Crystal  Case  Theory  Remark  Initial-state O 1s core-level shift (CLS) from the mean O binding energy in the defect-free film [eV]  Initial-state ΔBE(O 1s) vs. the same atom without the defect [eV]
low-density a-InGaZnO<sub>4</sub> (ρ = 4.75 g/cm³)  O atom (bonded to 1 Ga and 3 Zn; 2.85 Å from the defect) at interstitial H (charge -1; as H on metal; nearest metals Zn at 1.6 Å, In at 2.5 Å, Zn at 2.7 Å, Zn at 3.0 Å and In at 3.1 Å)  r2SCAN meta-GGA  not checked against measurements; a learned potential made the glass; usually not the lowest form at this charge; includes a lasting rearrangement of the glass; without the cell's charged background, about 0.2 eV higher per unit of positive charge; with the core hole its sign may differ  0.38  0.08